Calculated properties

ZnTiF<sub>6</sub> (space group Fm-3m) was studied in DFT-r2SCAN, where its lattice constant a equals 7.766 Å.